Calculated properties

When ordered W0.5Mo0.5Se1.25Te0.75 (space group #156) (uniaxially strained by -3% along [11-20]) is calculated with rev-vdW-DF2, the average strain perpendicular to the loading direction is 0.561 %.
When In3AlGa2N6 (space group #157) (uniaxially strained by -1.5% along [0001]) is calculated with PBEsol, the average strain perpendicular to the loading direction is 0.411 %.
We ran PBEsol on CSi7 (space group #146) (uniaxially strained by -0.5% along [11-20]) and found that its average strain perpendicular to the loading direction is 0.119 %.
We ran PBE on InGaNAs (space group R3m) (+1% uniaxial strain along [0001]) and found that its average strain perpendicular to the loading direction is -0.214 %.
When Zn2AsBr (space group #160) (uniaxially strained by +1.5% along [11-20]) is calculated with LDA, the average strain perpendicular to the loading direction is -0.520 %.
When PdPtTe2 (space group P-3m1) (-1.2% uniaxial strain along [1-100]) is calculated with PBEsol, the average strain perpendicular to the loading direction is 0.509 %.
When delta2-MoN (uniaxially strained by -2.4% along [0001]) is calculated with PBE, the average strain perpendicular to the loading direction is 0.703 %.
When Ti5NbN6 (space group #164) (uniaxially strained by +2.25% along [1-100]) is calculated with r2SCAN, the average strain perpendicular to the loading direction is -0.567 %.
We ran PBE on SrPbSn2O6 (space group #121) (uniaxially strained by -1% along [001]) and found that its average strain perpendicular to the loading direction is 0.323 %.
We ran r2SCAN on TiNbAlC (space group P-3m1) (-3% uniaxial strain along [0001]) and found that its average strain perpendicular to the loading direction is 0.757 %.
When Ta3W3N4 (space group #99) (uniaxially strained by +1.5% along [001]) is calculated with r2SCAN, the average strain perpendicular to the loading direction is -0.320 %.
When ReCl6 (space group R-3) (-1% uniaxial strain along [0001]) is calculated with r²SCAN+rVV10, the average strain perpendicular to the loading direction is 0.187 %.
When TiSiC2 (space group P3m1) (-0.8% uniaxial strain along [1-100]) is calculated with PBE, the average strain perpendicular to the loading direction is 0.199 %.
When CuNbO3 (space group #167) (uniaxially strained by -1.2% along [1-100]) is calculated with LDA, the average strain perpendicular to the loading direction is 0.544 %.
We ran PBEsol on IrNiCu4Ga4 (space group P4mm) (-2.25% uniaxial strain along [001]) and found that its average strain perpendicular to the loading direction is 1.088 %.
When CuO (space group #131) (uniaxially strained by +2% along [110]) is calculated with PBE, the average strain perpendicular to the loading direction is -0.906 %.